DFT results

crystal & space group & case & theory & result \\
\hline
GaAl$_3$AsSb$_3$ & #160 & +1.5% uniaxial strain parallel to [1-100] & PET-OMat-S+D3(BJ) (machine-learned potential) & total energy per atom referenced to zero strain 1.543 meV/atom; uniaxial tensile stress (negative in compression) 1.202 GPa \\
Pb$_2$SnSSe$_2$ & #164 & (10-10) plane strained biaxially by -2% & vdW-DF2 & total energy per atom referenced to zero strain 6.485 meV/atom; average in-plane normal stress (+ tensile, − compressive) -1.688 GPa \\
beta-AgAlO$_2$ & - & +1.2% shear, axes [001] and [010] & GGA-PBEsol & total energy per atom referenced to zero strain 0.173 meV/atom; shear stress σ$_s$ 0.369 GPa \\
AlGaSnI$_6$ (aluminum gallium tin iodide) & #146 & under uniaxial strain of +1% in the [1-100] direction, other dimensions fixed & rVV10 & total energy per atom referenced to zero strain 0.316 meV/atom; uniaxial tensile stress (negative in compression) 0.243 GPa \\
cinnabar-type CdTe & - & +0.5% uniaxial strain parallel to [1-100] & DFT-LDA & total energy per atom referenced to zero strain -4.950 meV/atom; uniaxial tensile stress (negative in compression) 0.199 GPa \\
ScAg$_3$As$_2$O$_8$ & #12 & +1% uniaxial strain parallel to [010] & MACE-MPA-0 (machine-learned potential) & total energy per atom referenced to zero strain 0.377 meV/atom; uniaxial tensile stress (negative in compression) 0.854 GPa \\
TiNbRu3Ga & Amm2 & +1.5% uniaxial strain along [001] & PET-OMat-S (machine-learned potential) & total energy per atom referenced to zero strain 2.199 meV/atom; uniaxial tensile stress (negative in compression) 3.211 GPa \\
Cu$_4$ZrS$_4$ (copper zirconium sulfide) & #121 & (110) plane strained biaxially by +1.6% & GGA-PBEsol & total energy per atom referenced to zero strain 4.285 meV/atom; average in-plane normal stress (+ tensile, − compressive) 2.349 GPa \\
Sb$_2$Se$_2$Te & #166 & -3% uniaxial strain parallel to [0001] & rev-vdW-DF2 & total energy per atom referenced to zero strain 2.845 meV/atom; uniaxial tensile stress (negative in compression) -1.047 GPa \\
B8 BaO & - & under uniaxial strain of +2.4% in the [1-100] direction, other dimensions fixed & r²SCAN & total energy per atom referenced to zero strain 4.056 meV/atom; uniaxial tensile stress (negative in compression) 2.580 GPa \\
MgCdZn$_2$S$_4$ (magnesium cadmium zinc sulfide) & #121 & under uniaxial strain of +1.5% in the [110] direction, other dimensions fixed & PET-OMAD-S+D3(BJ) (machine-learned potential) & total energy per atom referenced to zero strain 1.592 meV/atom; uniaxial tensile stress (negative in compression) 1.613 GPa \\
ZnO & F-43m & +1.5% uniaxial strain along [001] & r²SCAN & total energy per atom referenced to zero strain 0.427 meV/atom; uniaxial tensile stress (negative in compression) 0.824 GPa \\
SrMg$_2$InSn intermetallic & #107 & +3.6% shear, axes [110] and [001] & PET-OMAD-S (machine-learned potential) & total energy per atom referenced to zero strain 2.996 meV/atom; shear stress σ$_s$ 0.965 GPa \\
ordered AgGaSe$_{0.5}$S$_{0.5}$Te & C2 & +1% biaxial strain parallel to (001) & MACE-MPA-0 (machine-learned potential) & total energy per atom referenced to zero strain 0.913 meV/atom; average in-plane normal stress (+ tensile, − compressive) 0.532 GPa \\
Ba$_2$CuO$_2$F$_2$ & #139 & +3.6% shear, axes [110] and [001] & SevenNet-l3i5 (machine-learned potential) & total energy per atom referenced to zero strain 1.702 meV/atom; shear stress σ$_s$ 0.916 GPa \\
rock-salt ZrN & - & under uniaxial strain of +3% in the [111] direction, other dimensions fixed & PET-OMAD-S (machine-learned potential) & total energy per atom referenced to zero strain 11.37 meV/atom; uniaxial tensile stress (negative in compression) 10.40 GPa \\
Ba$_3$SrTa$_2$O$_9$ (barium strontium tantalum oxide) & #164 & +2.4% biaxial strain in (10-10), no Poisson relaxation & r²SCAN & total energy per atom referenced to zero strain 12.27 meV/atom; average in-plane normal stress (+ tensile, − compressive) 4.873 GPa \\
RbSrCO$_3$F & #187 & (10-10) plane strained biaxially by +1% & GGA-PBEsol & total energy per atom referenced to zero strain 0.957 meV/atom; average in-plane normal stress (+ tensile, − compressive) 0.914 GPa \\
Ga3AlPAs3 & Pmm2 & +1.5% biaxial strain in the (001) plane & r²SCAN & total energy per atom referenced to zero strain 3.889 meV/atom; average in-plane normal stress (+ tensile, − compressive) 1.841 GPa \\
SnSiO$_4$ & #65 & +3% biaxial strain in (010), no Poisson relaxation & GGA-PBEsol & total energy per atom referenced to zero strain 37.13 meV/atom; average in-plane normal stress (+ tensile, − compressive) 18.81 GPa \\
Cd$_3$Zn$_2$Se$_2$Te$_3$ & #44 & (010) plane strained biaxially by +1% & GGA-PBEsol & total energy per atom referenced to zero strain 1.445 meV/atom; average in-plane normal stress (+ tensile, − compressive) 0.795 GPa \\
In$_4$Sn intermetallic & #12 & (001) plane strained biaxially by -0.75% & PET-OMat-S (machine-learned potential) & total energy per atom referenced to zero strain 0.463 meV/atom; average in-plane normal stress (+ tensile, − compressive) -0.357 GPa \\
Mg$_5$S$_3$SeTe & #44 & +4.5% shear, axes [100] and [010] & r2SCAN+D3(BJ)+SOC & total energy per atom referenced to zero strain 1.901 meV/atom; shear stress σ$_s$ 0.544 GPa \\
matlockite-type BaFCl & #129 & +1.2% shear, axes [001] and [110] & r2SCAN+D4 & total energy per atom referenced to zero strain 0.225 meV/atom; shear stress σ$_s$ 0.259 GPa \\